Within r2SCAN+rVV10, the ligand transfer O* + BF3 → O-BF2* + F*, which hands F to a top Si atom (originally bonded to 4 O) on amorphous SiO2 with 1.4 free OH per nm² (1.45 nm² cell) (remark: one patch of a glass that a learned potential made; the site is in a strained three-membered ring; the surface is metastable, as it has a lower form) is found to have a transition-state Bader charge of the reacting Si atom of 3.33 e, a transition-state Bader charge of the reacting O atom of -1.67 e, a transition-state Bader charge of the reacting B atom of 2.51 e and a transition-state Bader charge of the reacting F atom of -0.86 e.
Sn-doped InSb (F-43m, 9.0×10²⁰ cm⁻³, 6.25% of In sites substituted) (periodic array of neutral dopants, at the undoped r2SCAN+rVV10 lattice, no spin-orbit coupling) was studied in r2SCAN (remark: not checked against measurements), where its free electrons per dopant equals 1.
Within r2SCAN, an O atom (bonded to 3 Ga; 2.88 Å from the defect) at interstitial H (charge -1; as a hydroxyl; nearest metals Ga at 2.5 Å, Ga at 2.6 Å, Ga at 2.9 Å, Ga at 3.2 Å and Ga at 3.2 Å) in amorphous Ga2O3 (a-Ga2O3) (remark: such values missed their lab check; a learned potential made the glass; it may ionize in a larger cell; metals trap two of the electrons) is found to have a ¹⁷O quadrupolar coupling constant C_Q of 5.00 MHz and a quadrupole asymmetry parameter η of 0.23.
A lanthanum atom occupying a hafnium lattice site paired with a phosphorus atom occupying a silicon lattice site in zircon-type hafnium orthosilicate (charge -1, spin 1/2, about C1 symmetry, nucleus: La with 8 O at 2.31 to 2.49 Å, part of the defect, 3.84 Å from the atom with the most spin) was studied in DD-PBE0 on HSE06 geometries (remark: this charge is never the stable one), where its spin-up minus spin-down electron count in the atom's Voronoi cell equals 0.001 electrons.
Within ωB97M-V//ωB97X-D3(BJ), the gas-phase reaction MoO2I2 + HN(CH3)2 → MoO2(N(CH3)2)I + HI (remark: this method missed its lab check on transition metals' reaction enthalpies) is found to have a heat of reaction ΔH at 298 K of 4.2 kJ mol⁻¹, a reaction Gibbs free energy (T = 100 °C, p = 1 bar) of 10.9 kJ mol⁻¹, a reaction Gibbs free energy (T = 200 °C, p = 1 bar) of 12.8 kJ mol⁻¹, a reaction Gibbs free energy (T = 300 °C, p = 1 bar) of 14.5 kJ mol⁻¹ and a reaction Gibbs free energy (T = 400 °C, p = 1 bar) of 16.1 kJ mol⁻¹.
A cadmium atom occupying a gallium lattice site paired with a phosphorus atom occupying a nitrogen lattice site in alpha-gallium(III) nitride (in its lowest form at each charge) was studied in HSE06 (remark: the pair may not be bound; its two charges lie on unlike sites or axes; not checked against measurements), where its trap level Et − Ev (0/-) equals 1.34 eV, its pressure coefficient of the (0/-1) transition level relative to the valence band maximum equals 8 meV/GPa and its pressure dependence of the (0/-1) level depth below EC, d(EC − ET)/dP equals 30 meV/GPa.
Within RPBE//rev-vdW-DF2, the reaction Ir(CH2CHCH2)(CO)3* + O* → Ir(CO)3* + CH2CH(CH2)O* on Ir(111) precovered with 7.4 O per nm² (1.61 nm² cell) (remark: a ligand is bound by another atom than usual; an adsorbed state may be short-lived; the barrier may be far too high, as the path may not begin at the reactant's lowest pose; a lower path, on which other bonds change too, may exist; the barrier may be too low, as DFT didn't follow the whole path; a lower path may have been missed) is found to have an Ea relative to separately adsorbed reactants of 3.04 eV.
An O atom (bonded to 2 Ga and 2 Zn at 1.87 to 2.37 Å) in Ga-Zn-O in the amorphous phase (Ga:Zn at. ratio 2:1) (defect-free, quenched sample 8) was studied in HSE06 on r2SCAN geometries (remark: such values missed their lab check; a learned potential made the glass), where its ¹⁷O quadrupolar coupling constant C_Q equals 4.18 MHz.